Computed values

* PmRb$_3$Tb$_2$Te$_6$ in C2/m, monoclinic: r2SCAN+rVV10 formation energy -1.7 eV per atom
* YCrWO6 in P-31c: r2SCAN+U formation energy -2.8 eV per atom
* AuCoSn$_4$ in P4/mmm, tetragonal: r2SCAN formation energy 0.0 eV per atom
* CeAuZn in Pnma: r2SCAN formation energy -0.7 eV per atom
* Ni$_{13}$Pt$_3$ in Amm2, orthorhombic: r2SCAN formation energy 0.0 eV per atom
* Ca2Au6Ge3 in P-62m: r2SCAN formation energy -0.4 eV per atom
* Co$_3$O$_8$Te in C2/c, monoclinic: r2SCAN+U+rVV10 formation energy -1.0 eV per atom
* Al$_3$CrPd$_{12}$ in P4/mmm, tetragonal: r2SCAN formation energy -0.5 eV per atom
* CuGe$_4$Sr$_2$Zn$_3$ in P$\bar{4}$m2, tetragonal: r2SCAN formation energy -0.4 eV per atom
* Cl$_{10}$K$_4$Mg$_3$ in I4/mmm, tetragonal: r2SCAN+rVV10 formation energy -2.3 eV per atom
* AlLa$_3$Sn in C2/m, monoclinic: r2SCAN formation energy -0.6 eV per atom
* La2GeSi3 in Fmmm: r2SCAN formation energy -0.7 eV per atom